Simulation summary

* low-density non-crystalline InGaZnO$_4$ (mass density 5.24 g/cm³), O atom (bonded to 2 In and 1 Zn; to 2 In, 1 Ga and 1 Zn without the defect; 3.37 Å from the defect) at an O vacancy holding one H (charge +1; as H on metal; the missing O was bonded to 2 Ga and 1 Zn; nearest metals Ga at 1.8 Å, Ga at 2.1 Å, Zn at 2.7 Å, In at 3.6 Å and In at 3.9 Å): r2SCAN (remark: such values missed their lab check; a learned potential made the glass) ¹⁷O quadrupole coupling C_Q (eQV_zz/h) 2.86 MHz, η (EFG) 0.83